DFT results

With DFT (PBEsol), we obtain for Ta₆CrMo₅ (Immm) a mean atomic volume of 16.0 Å³/atom.